Within HSE06, Al on Si's site with added H near the interface of nitrided SiO2 on the polar faces of 4H-SiC (5.8 Å into the 4H-SiC from interface 1, the Si face, (0001), of 4H-SiC against nitrided SiO2) (remark: one site in one model; not checked against measurements) is found to have a passivation energy E$_{pass}$ vs. H$_2$ molecules at E$_F$ = E$_v$ + E$_g$/2 of 4H-SiC (exothermic if negative) of 1.02 eV.